Calculated properties

CH4P2S (space group P21212) (at 0.5 GPa) was studied in HSE12s, where its calculated band gap equals 2.03 eV.
Within hybrid DFT (HSE06), SnSi₇C₂ (space group Cm, monoclinic) (-1.6% biaxial strain in the (001) plane) (remark: doubtful) is found to have a calculated band gap of 0.23 eV.
Within PBEsol+U, NpBr3 (space group P63/m) is found to have a largest local spin magnetic moment μ_spin of 4.053 μ_B.
CaTaO₃ (space group I4/mcm, tetragonal) (on the lattice of SrTaO3) was studied in DFT (LDA), where its density of states within about 0.4 eV of the Fermi energy equals 0.296 states/eV per atom.